First-principles data

HSE06 with spin–orbit coupling gives As for Si in the film (site 2, with 1 Ti, 2 Ge and 2 Si as neighbours) at a contact of amorphous Ti0.50(Si,Ge)0.50 on Si0.5Ge0.5, sample 15 a segregation energy from the bulk of -0.904 eV and a shift of the electron barrier of -0.165 eV.
PET-MAD (a learned potential) gives the O jump along O–Si(IV)–O at site 37 (∠Si–O–Si = 121°, 139°) in amorphous SiO2 model E with a net charge of -1 a formation energy relative to the atom in crystalline Si and a host with the same charge of 4.33 eV and an energy change in the hop of -0.231 eV.
r2SCAN predicts that a Σ = 7 (123) boundary in W with O inserted into interstice 1 has a segregation energy per defect of -3.26 eV and an excess volume of 0.436 Å.
PET-MAD (a learned potential) gives a Σ3(111) grain boundary in Cu with its roomy atom taken out and its tight atom taken out, in a 2-fold cell a segregation energy per defect of -1.19 eV and an excess volume of -0.00197 Å.
PET-MAD (a learned potential) gives the Cu Σ9(221) GB doped interstitially with C at site 3 (cell enlarged by a factor of 2) a segregation energy per defect of -0.546 eV and an excess volume of 0.326 Å.
PET-MAD (a learned potential) gives oxygen on a monolayer of Pt on Au(111) at +2% strain a O adsorption energy at 1/4 ML of -2.92 eV, a O adsorption energy from 1/4 to 1/2 ML of -2.04 eV, a O adsorption energy from 1/2 to 1 ML of -0.808 eV and a upright O vibration at 1/4 ML of 325 cm⁻¹.
PET-MAD (a learned potential) gives C hopping along O-Si⁴⁺-O at a thick Si(001)/SiO2 interface, model A (around 18: Si-O-Si 136° and 129°) at +6.0% strain a formation energy relative to the atom in crystalline Si of 4.15 eV and a migration barrier of 2.79 eV.
PET-MAD (a learned potential) gives Pt diffusion in amorphous SiO2 via the O–Si⁴⁺–O pathway (model F, site 46, ∠Si–O–Si = 125°, 122°) a formation energy relative to the atom in crystalline Si of 3.86 eV and an energy change in the hop of 0.548 eV.
PET-MAD (a learned potential) predicts that C hopping along NH(for O)-Si⁴⁺-O at a Si(110)/SiO2 interface, model A (around 8: Si-O-Si 129° and 153°) at -8.0% strain has a formation energy relative to the atom in crystalline Si of 3.34 eV and an energy change in the hop of -0.147 eV.
HSE06 (CP2K, on a learned potential's structure, mesh: 2) predicts that boron migrating through the Si⁰-Si³⁺-O linkage (entry 1, Si-Si distance 2.34 Å, Si-O-Si bond angle 115°) in model E of the SiO2/Si(110) interface with total charge +1 and -3.0% applied strain has an energy change in the hop of -0.453 eV and a migration barrier of 1.23 eV.
PET-MAD (a learned potential) gives oxygen on Nb(110) at +3% strain a O adsorption energy at 1/4 ML of -5.96 eV, a O adsorption energy from 1/4 to 1/2 ML of -5.81 eV, a O adsorption energy from 1/2 to 1 ML of -5.27 eV and a upright O vibration at 1/4 ML of 471 cm⁻¹.
a tunnelling model on r2SCAN (VASP, relaxed, force limit: 0.01) predicts that Sb_Si at the a-Ti0.62Si0.38/Si contact (plane 3, site 2, 4 Si neighbours, sample 2) has a log10 of the contact resistivity in Ω cm² of -9.39.
the mean of r2SCAN and BEEF-vdW gives oxygen on W(110), after 30 L of O2 at 600 K an adsorption energy of the last O atoms of -3.76 eV and a mean O adsorption energy of -4.01 eV.
r2SCAN (VASP, free layers: 2, k points: 12, layers: 4) predicts that atomic oxygen on a Pt monolayer on Ir/Pt(111) at a strain of -2.2% has a O adsorption energy at 1/4 ML of -0.895 eV, a O adsorption energy from 1/4 to 1/2 ML of -0.323 eV, a O adsorption energy from 1/2 to 1 ML of 0.725 eV and a change in work function at 1/4 ML of 0.34 eV.
a tunnelling model on r2SCAN (VASP, relaxed) predicts that Se_Si at the a-Ni0.50Si0.50/Si contact (plane 2, site 2, 4 Si neighbours, sample 4) has a log10 of the contact resistivity in Ω cm² of -9.33.
PET-MAD (a learned potential) predicts that B hopping along Si²⁺-N(for O)-Si⁴⁺ at a Si(001)/SiO2 interface, model A (across 21: Si-O-Si 148°) has an energy change in the hop of 0.534 eV and a migration barrier of 1.78 eV.